{"formula": "Ta3Ti3WCo5", "sg": "Imm2", "xc": "DFT (PBEsol)", "mean distance from Ta to its 14 nearest neighbours [Å]": 2.792}
{"formula": "Ta5VCrGa", "sg": "Pmm2", "xc": "DFT (r2SCAN)", "remark": "doubtful", "mean distance from Ta to its 14 nearest neighbours [Å]": 2.962}
{"formula": "TaVCu", "sg": "Cmmm", "xc": "DFT (r2SCAN)", "mean distance from Ta to its 14 nearest neighbours [Å]": 2.851}
{"formula": "Ta2Nb5V5", "sg": "P2/m", "xc": "DFT (r2SCAN)", "mean distance from Ta to its 14 nearest neighbours [Å]": 2.942}
{"formula": "TaV5CrGa", "sg": "Pmm2", "xc": "DFT (r2SCAN)", "mean distance from Ta to its 14 nearest neighbours [Å]": 2.789}
{"formula": "TaNb3Au8", "sg": "Immm", "xc": "DFT (r2SCAN)", "mean distance from Ta to its 14 nearest neighbours [Å]": 2.979}